Calculated properties

[Ce(H$_{2}$O)$_{8}$]³⁺ + C$_{5}$H$_{8}$NO$_{2}$⁻ ⇌ [Ce(C$_{5}$H$_{8}$NO$_{2}$)(H$_{2}$O)$_{7}$]²⁺ + H$_{2}$O in water, ligand, in any protonation state: L-prolinate / ωB97M-V/SMD//B3LYP-D4 with no outer waters (remark: this method missed its lab check; the method's mean absolute error on like measurements is 9.3 log units) / log10 of the binding constant at 25 °C: 8.0 / standard Gibbs energy of reaction at 25 °C: -45.6 kJ/mol
the aqueous equilibrium [Mo(H2O)6]³⁺ + H3SiO4⁻ ⇌ [Mo(H3SiO4)(H2O)5]²⁺ + H2O, ligand, in any protonation state: silicate / r²SCAN-D4/SMD//B3LYP-D4 with 12 explicit outer waters (remark: the same calculation in ωB97M-V/SMD missed its lab check; the method's mean absolute error on like measurements is 2.9 log units) / log10 of the binding constant at 25 °C: 4.7
complex formation step NH$_{3}$ + [Rh(NH$_{3}$)$_{2}$(H$_{2}$O)$_{4}$]³⁺ ⇌ [Rh(NH$_{3}$)$_{3}$(H$_{2}$O)$_{3}$]³⁺ + H$_{2}$O in aqueous medium / LC-ωPBE-D3(BJ)/SMD//B3LYP-D4 with no outer waters (remark: the same calculation in ωB97M-V/SMD missed its lab check; the method's mean absolute error on like measurements is 10.4 log units) / log10 of the binding constant at 25 °C: 13.3
the aqueous equilibrium [Ce(H2O)8]³⁺ + C5HF6O2⁻ ⇌ [Ce(C5HF6O2)(H2O)6]²⁺ + 2 H2O, ligand, in any protonation state: hexafluoroacetylacetonate / r²SCAN-D4/SMD//B3LYP-D4 with no outer waters (remark: the same calculation in ωB97M-V/SMD missed its lab check; the method's mean absolute error on like measurements is 10.1 log units; Ce's f orbital was held fixed, which can move it by several kJ/mol) / log10 of the binding constant at 25 °C: 6.8
aqueous equilibrium [CeF(H2O)7]³⁺ + F⁻ ⇌ [CeF2(H2O)7]²⁺ / LC-ωPBE-D3(BJ)/SMD//B3LYP-D4 with no outer waters (remark: the same calculation in ωB97M-V/SMD missed its lab check; the method's mean absolute error on like measurements is 10.4 log units) / log10 of the binding constant at 25 °C: 21.8
[Rh(H$_{2}$O)$_{6}$]³⁺ + C$_{2}$H$_{2}$N$_{3}$⁻ ⇌ [Rh(C$_{2}$H$_{3}$N$_{3}$)(OH)(H$_{2}$O)$_{4}$]²⁺ + H$_{2}$O in water, ligand, in any protonation state: 1,2,4-triazole / PBE0-D3(BJ)/SMD//B3LYP-D4 with no outer waters (remark: the same calculation in ωB97M-V/SMD missed its lab check; the method's mean absolute error on like measurements is 10.0 log units) / log10 of the binding constant at 25 °C: 30.0
complex formation step NH$_{3}$ + [Bi(NH$_{3}$)$_{2}$(H$_{2}$O)$_{6}$]³⁺ ⇌ [Bi(NH$_{3}$)$_{3}$(H$_{2}$O)$_{5}$]³⁺ + H$_{2}$O in aqueous medium / ωB97M-V/SMD//B3LYP-D4 with 12 explicit outer waters (remark: this method missed its lab check; the method's mean absolute error on like measurements is 2.5 log units) / log10 of the binding constant at 25 °C: 1.9 / standard Gibbs energy of reaction at 25 °C: -11.0 kJ/mol